VF3Cl in Pm-3m by r2SCAN (remark: doubtful: the run may have ended in a false, metastable or unconverged electronic or spin state) → magnetization M 0.4 Bohr magnetons per atom
TiFeN in #129, magnetic configuration: parallel by PBEsol → magnetization M 0.6 Bohr magnetons per atom
TiCo in Pm-3m, -3.6% uniaxial strain along [111] by LDA (VWN) (remark: doubtful) → magnetization M 0.0 Bohr magnetons per atom
lead ferrotantalate (Pb2FeTaO6) in #123 by OFR2 (remark: not the ground state) → magnetization M 0.4 Bohr magnetons per atom
Ba3HfMn2O9 in #164, +3% shear deformation between [0001] and [11-20] by PBEsol+U → magnetization M 0.0 Bohr magnetons per atom
Ni8CuAu3 in #187 by LAK → magnetization M 0.5 Bohr magnetons per atom
CrFe5Pd in #160 by PBEsol → magnetization M 1.1 Bohr magnetons per atom
ordered Hf1.5Ti0.5Au3 in #38 by r2SCAN → magnetization M 0.2 Bohr magnetons per atom
CoPd2 in #71 by LDA → magnetization M 0.9 Bohr magnetons per atom
Co2NiPtAl4 in Pmm2 by r2SCAN → magnetization M 0.2 Bohr magnetons per atom
FeCo3Ni in #25 by HSE06 (remark: not the ground state; doubtful: the cells may be in different spin or electronic states, so their differences needn't come from the stated change) → magnetization M 0.6 Bohr magnetons per atom
CrGeO3 in #51, ferromagnetic by HSE06 → magnetization M 0.8 Bohr magnetons per atom